With DFT (PBEsol), we obtain for BeLi₂Cl₄ [I-42m] a lowest optical phonon frequency at Γ (imaginary shown as negative) of 68.32 cm⁻¹, an average ε∞ of 2.571, a mean long-wavelength refractive index of 1.603 and an optical anisotropy Δn (ne − no) of 0.007.

With r²SCAN+D3(BJ), we obtain for MoW2N6 [C222] (at 1.5 GPa) a lowest optical phonon frequency at Γ (imaginary shown as negative) of -58.51 cm⁻¹.

With DFT (PBEsol), we obtain for FeCu₃C₆N₆ [P-31m] a lowest optical phonon frequency at Γ (imaginary shown as negative) of -49.54 cm⁻¹.

Calculations on CaZr2TeO8 [Cmmm] (+3% biaxial strain in the (001) plane) with HSE06 hybrid DFT yield a lowest optical phonon frequency at Γ (imaginary shown as negative) of 95.67 cm⁻¹.

With DFT (PBEsol), we obtain for Ba3BeN2O [P4/mmm] a lowest optical phonon frequency at Γ (imaginary shown as negative) of -43.27 cm⁻¹.

With PET-MAD-S 1.6 (machine-learned potential), we obtain for Pb₄SSe₂Te [P2/m] a lowest optical phonon frequency at Γ (imaginary shown as negative) of -51.46 cm⁻¹.

Calculations on SbRh₃ [Pm-3m] with rVV10 yield a lowest optical phonon frequency at Γ (imaginary shown as negative) of 110.5 cm⁻¹.

With r2SCAN meta-GGA, we obtain for BaAgSi₂P₃ [P2₁/m] (lattice fixed to that of BaCuSi₂P₃) a lowest optical phonon frequency at Γ (imaginary shown as negative) of 42.77 cm⁻¹, an average ε∞ of 9.513 and a mean long-wavelength refractive index of 3.084.

With PET-MAD-S 1.6 (machine-learned potential), we obtain for SrSn₂Bi [P4/mmm] a lowest optical phonon frequency at Γ (imaginary shown as negative) of -37.53 cm⁻¹.

With r2SCAN meta-GGA, we obtain for La₂AsTe [R-3m] a lowest optical phonon frequency at Γ (imaginary shown as negative) of 97.48 cm⁻¹.

Calculations on Tl₃TaS₄ [I-43m] with DFT-LDA yield a lowest optical phonon frequency at Γ (imaginary shown as negative) of 31.15 cm⁻¹.

With rVV10, we obtain for Nb₄C₂SeSTe₂ [Cm] (+0.5% (100) biaxial strain) a lowest optical phonon frequency at Γ (imaginary shown as negative) of 88.03 cm⁻¹.

Calculations on stannite Cu2ZnGeSe4 [I-42m] with MACE-MPA-0 (machine-learned potential) yield a lowest optical phonon frequency at Γ (imaginary shown as negative) of 61.57 cm⁻¹.

Calculations on Si₄GeSn₃ [R3] with MACE-MPA-0 (machine-learned potential) yield a lowest optical phonon frequency at Γ (imaginary shown as negative) of 59.85 cm⁻¹.

Calculations on SrLiAs [P6₃/mmc] with HSE06 hybrid DFT yield a lowest optical phonon frequency at Γ (imaginary shown as negative) of 91.16 cm⁻¹.

With PET-MAD-S 1.6 (machine-learned potential), we obtain for Ca₃SiO [Imma] a lowest optical phonon frequency at Γ (imaginary shown as negative) of -26.39 cm⁻¹.

With r2SCAN meta-GGA, we obtain for PtAg5 [Cmmm] a lowest optical phonon frequency at Γ (imaginary shown as negative) of 92.81 cm⁻¹.

Calculations on NbCd2Ag [P4/mmm] with DFT (PBEsol) yield a lowest optical phonon frequency at Γ (imaginary shown as negative) of 79.03 cm⁻¹, a phonon-induced electrical resistivity parallel to the basal plane at room temperature of 12.48 micro-ohm cm, a ρph(300 K) along c of 29.78 micro-ohm cm, an e-ph coupling constant of 0.415 and an electronic mean free path at room temperature of 8.134 nm.

Calculations on In₃GaP₃Sb [R3m] with DFT (PBEsol) yield a lowest optical phonon frequency at Γ (imaginary shown as negative) of 37.42 cm⁻¹.

With HISS, we obtain for CaNb2Ir2 [I4/mmm] a lowest optical phonon frequency at Γ (imaginary shown as negative) of 126.7 cm⁻¹.

Calculations on Ge3Si2 [R-3m] with PET-OMAD-S (machine-learned potential) yield a lowest optical phonon frequency at Γ (imaginary shown as negative) of 47.73 cm⁻¹.

Calculations on 1T-titanium(IV) telluride [P-3m1] (uniaxial [1-100] strain of +1.5%) with rVV10 yield a lowest optical phonon frequency at Γ (imaginary shown as negative) of 94.92 cm⁻¹.

Calculations on ZnAl₂SnO₆ [P-3m1] with vdW-DF2 yield a lowest optical phonon frequency at Γ (imaginary shown as negative) of 50.67 cm⁻¹.

With DFT (PBEsol), we obtain for LaAuSO₂ [P2₁] (-2.4% (001) biaxial strain) a lowest optical phonon frequency at Γ (imaginary shown as negative) of 42.64 cm⁻¹.

Calculations on L10 NbIr with DFT-LDA yield a lowest optical phonon frequency at Γ (imaginary shown as negative) of 153.3 cm⁻¹.

With PET-MAD-S 1.6 (machine-learned potential), we obtain for TiZrSn₂Sb₂ [P4mm] a lowest optical phonon frequency at Γ (imaginary shown as negative) of 69.56 cm⁻¹.

With DFT (PBEsol), we obtain for LaTeO₃F [P-1] a lowest optical phonon frequency at Γ (imaginary shown as negative) of 35.72 cm⁻¹, an average ε∞ of 3.334 and a mean long-wavelength refractive index of 1.826.

With DFT (PBEsol), we obtain for Zn5SSe4 [R3m] a lowest optical phonon frequency at Γ (imaginary shown as negative) of 37.88 cm⁻¹, a directionally averaged lattice thermal conductivity κL at room temperature of 14.04 W m-1 K-1, a lattice thermal conductivity perpendicular to the c axis at room temperature of 14.99 W m-1 K-1 and a directionally averaged lattice thermal conductivity at room temperature without isotope scattering of 14.62 W m-1 K-1.

With DFT (PBEsol), we obtain for Lu₂RuNi₃ [R-3m] a lowest optical phonon frequency at Γ (imaginary shown as negative) of 100.0 cm⁻¹.

With SevenNet-l3i5 (machine-learned potential), we obtain for MgGe2O5 [Cmcm] a lowest optical phonon frequency at Γ (imaginary shown as negative) of 112.0 cm⁻¹.

With HSE06+D3(BJ), we obtain for Hf₃Te₂ [I4/mmm] (-0.75% (001) biaxial strain) a lowest optical phonon frequency at Γ (imaginary shown as negative) of 71.29 cm⁻¹.

Calculations on VPdNi₂Ge₂ [P4mm] with DFT (PBEsol) yield a lowest optical phonon frequency at Γ (imaginary shown as negative) of 97.82 cm⁻¹.